First-principles data

According to MACE-MPA-0 (machine-learned potential), TaRuSi (Cmcm) has a formation energy from the elements of -0.55 eV atom⁻¹.
At the PBEsol level, AlGaTi₁₀ (C2/m) shows a formation energy from the elements of -0.19 eV atom⁻¹.
According to r2SCAN, In₂S₄Te (I4/m) has a formation energy from the elements of -0.52 eV atom⁻¹.
At the HSE06 level, CsF₃K₂ (P3̄m1) shows a formation energy from the elements of -2.75 eV atom⁻¹.
At the MACE-MPA-0 (machine-learned potential) level, LuTaN2O (Pmc21) shows a formation energy from the elements of -2.02 eV atom⁻¹.
At the PBEsol level, CsTe₂Y (P6₃/mmc) shows a formation energy from the elements of -1.40 eV atom⁻¹.
According to optB86b-vdW, La₂N₂Zn (I4/mmm) has a formation energy from the elements of -1.14 eV atom⁻¹.
According to r2SCAN+D4, As₂OSe₂ (P2₁) (remark: doubtful: it includes the strain energy of another functional's geometry) has a formation energy from the elements of -0.49 eV atom⁻¹.
At the MS-PBEl level, TiTaRe2Mo4 (R-3m) (remark: doubtful: it includes the strain energy of another functional's geometry) shows a formation energy from the elements of -0.17 eV atom⁻¹.
At the LAK level, IrNi₂Sr₂ (Immm) (remark: doubtful: it includes the strain energy of another functional's geometry) shows a formation energy from the elements of -0.11 eV atom⁻¹.
According to PBEsol, AlTa₂Zn (I4/mmm) has a formation energy from the elements of -0.10 eV atom⁻¹.
At the SOGGA level, CoNiAu2Sn8 (I4/mmm) shows a formation energy from the elements of -0.19 eV atom⁻¹.